Simulation summary

Compound	System	Method	Remark	IIR per cell (E ⊥ surface) [km/mol]
(101)-oriented alpha-cristobalite SiO2 with 4.9 Q3 Si-OH surface sites per nm²	band of the bend of OH bonded to Si (the 2nd highest in wavenumber of 3 such; one mode per cell) at the reacting site after the step O-H* + HfCp(NMe2)3 → O-Hf(C5H5)(NMe2)2* + HNMe2, supercell cross-section 1.6 nm²	rev-vdW-DF2	not checked against measurements; the product may have lower forms	2.3
otherwise H-covered Si(110)	band of the Ge-H stretch of GeH bonded to Ge and two Si (one mode per cell) at the reacting site after the step Si2H6(g) → Si2H5* + H* (at two bonded surface atoms (bare Ge and bare Ge)), 1.3 nm² cell	rev-vdW-DF2	not checked against measurements; the product may have lower forms	9.3